monoclinic NbWSi4 (C2/m), (100) slab, 8.0 Å slab by rSCAN -> work function Φ 4.41 eV
trigonal Ti2Sn2S7Se (P3m1), neutral missing titanium atom (next to 6 S), 36-atom cell, chemical potentials of the pure elements by MACE-MPA-0+D3(BJ) (machine-learned potential) -> formation enthalpy 5.06 eV
rhombohedral TiWC2 (R-3m) by r2SCAN+rVV10 -> DOS near EF (about ±0.2 eV) 0.280 states/eV per atom, mean Fermi speed 6.482 10⁵ m/s
MnBi2Te4, neutral Bi-on-Te antisite (next to 3 Mn) in a sheet, under +0.8% of biaxial strain in its plane, 28-atom cell by WC -> net magnetic moment of the simulation cell (spin only) 19 Bohr magnetons, maximum spin magnetic moment on a single atom 4.472 Bohr magnetons